First-principles data

AgAu<sub>5</sub>Zn<sub>4</sub> in C2/m; r2SCAN meta-GGA (remark: doubtful: the cell and its end members may not have kept one structure); ΔH<sub>mix</sub> relative to Au<sub>3</sub>Zn<sub>2</sub> (Immm) and Ag<sub>3</sub>Zn<sub>2</sub> (Immm): -0.997 meV per atom